ZrSbSe4 in C2/m by r²SCAN+rVV10 => ε1 at 633 nm 5.4, absorptive part ε2 of the complex permittivity for 633 nm light 9.0
ScZrTe4 in P2/m by r²SCAN+rVV10 => ε1 at 633 nm 1.7, absorptive part ε2 of the complex permittivity for 633 nm light 13
Mg4Pd5Au in P4/mmm by DFT-r2SCAN => ε1 at 633 nm -9.7, absorptive part ε2 of the complex permittivity for 633 nm light 13
Zr6AuTe2 in P-62m by DFT-r2SCAN => ε1 at 633 nm 0.27, absorptive part ε2 of the complex permittivity for 633 nm light 21
YRhPtZn in F-43m by DFT-r2SCAN => ε1 at 633 nm -5.2, absorptive part ε2 of the complex permittivity for 633 nm light 16
Y3Cu4Si2 in C2/m by DFT-r2SCAN => ε1 at 633 nm -7.9, absorptive part ε2 of the complex permittivity for 633 nm light 12
Ti2MoGe in P4/mmm by DFT-r2SCAN => ε1 at 633 nm 9.2, absorptive part ε2 of the complex permittivity for 633 nm light 29
Pt3Ag2 in I4/mmm by DFT-r2SCAN => ε1 at 633 nm -14, absorptive part ε2 of the complex permittivity for 633 nm light 19
Pd4PtAu7 in P-3m1 by DFT-r2SCAN => ε1 at 633 nm -10, absorptive part ε2 of the complex permittivity for 633 nm light 16
Ti2MoRh in P4/mmm by DFT-r2SCAN => ε1 at 633 nm -3.3, absorptive part ε2 of the complex permittivity for 633 nm light 39
La5Ni2Cu5 in C2/m by DFT-r2SCAN => ε1 at 633 nm -5.7, absorptive part ε2 of the complex permittivity for 633 nm light 15
SrNiAuSn2 in P4/nmm by DFT-r2SCAN => ε1 at 633 nm -8.8, absorptive part ε2 of the complex permittivity for 633 nm light 15
TiIrPt2 in P4/mmm by DFT-r2SCAN => ε1 at 633 nm 21, absorptive part ε2 of the complex permittivity for 633 nm light 46
KCu4Sb2 in R-3m by DFT-r2SCAN => ε1 at 633 nm 6.2, absorptive part ε2 of the complex permittivity for 633 nm light 7.4
Ni5Zn2GaB2 in P4/mbm by DFT-r2SCAN => ε1 at 633 nm -5.5, absorptive part ε2 of the complex permittivity for 633 nm light 14
CaZn3 in Cmcm by DFT-r2SCAN => ε1 at 633 nm -7.0, absorptive part ε2 of the complex permittivity for 633 nm light 20